DFT results

- Rb2NiRhF6 [I4/mmm]: r²SCAN+U E_hull 91 meV per atom, calculated density 5.13 g cm⁻³
- trigonal RbCaRu2O8 [P-3m1]: r2SCAN meta-GGA (ρλ)_max (worst transport axis) 195 ×10⁻¹⁶ Ω m², transport spin polarisation 100 %
- rhombohedral ordered Hf0.5Ti0.5C [R-3m]: r2SCAN meta-GGA real part of the dielectric function at 633 nm 4.8, imaginary part of the dielectric function at 633 nm 16
- orthorhombic Sc2ZrGa4 [Immm]: r2SCAN meta-GGA modulus of rigidity (G) 56.7 GPa, elastic modulus 141 GPa, Poisson ratio 0.25, calculated density 5.77 g cm⁻³, bulk modulus (K) 88.9 GPa, elastic anisotropy index Aᵁ 1.5
- HfPtZn2 [Cmcm]: r2SCAN meta-GGA interband ε_2 at 3 eV 11, interband ε_2 at 5 eV 12
- tetragonal Co12Ge4C [P4/mmm]: r2SCAN meta-GGA calculated band gap E_g 0.00 eV
- monoclinic SrBiO3 [C2/c]: HSE06 hybrid DFT calculated minimum direct band gap 1.44 eV, calculated band gap with SOC 1.30 eV, calculated minimum direct band gap with spin-orbit coupling 1.35 eV
- Ca4BiPO [I4mm]: r²SCAN shifted to the HSE06 gap refractive index at 589 nm (E ⊥ c) 3.24, refractive index along the c axis at 589 nm 3.00
- Rb2NaInI4 [P2/m]: r²SCAN+rVV10 formation energy -1.31 eV atom⁻¹
- trigonal Li2Ba3TaO6 [P-3m1]: r2SCAN meta-GGA saturation magnetisation μ_0M_s 0.047 T, spin polarisation P(E_F) 38 %
- tetragonal Fe2Rh9Ir [P4/mmm]: r2SCAN meta-GGA (remark: metallic, and in good metals electrons carry most of the heat) bulk/shear modulus ratio 1.86, longitudinal sound velocity v_L 5.99 km s⁻¹, shear wave velocity 3.35 km s⁻¹, mean sound velocity v_m 3.73 km s⁻¹, characteristic Debye temperature Θ 465 K, minimal lattice thermal conductivity (k_min) 1.2 W m⁻¹ K⁻¹
- monoclinic Na2CoGa2O6 [C2/m]: r²SCAN+U spacing between the uppermost valence band and the next one of like spin 0.12 eV